## pristine TiN(100), inhibitor layer of hexanethiol (bound by HexSH → C6H13S* + ½ H2), 1.78 nm² cell, 0.6 molecules per nm²
r²SCAN+rVV10 results
A_vdW/A_surface, with A_vdW the area covered by the molecules' van der Waals spheres: 0.25
diameter of the largest opening between the molecules: 8.9 Å
mean thickness of the molecular layer, from the surface to each molecule's top atom: 4.4 Å

## bare Cu(111) surface, inhibitor layer of iodoethane (bound by EtI → C2H5* + I*), 1.48 nm² cell, 0.7 molecules per nm²
r²SCAN+rVV10 results
A_vdW/A_surface, with A_vdW the area covered by the molecules' van der Waals spheres: 0.21
diameter of the largest opening between the molecules: 9.0 Å
mean thickness of the molecular layer, from the surface to each molecule's top atom: 3.8 Å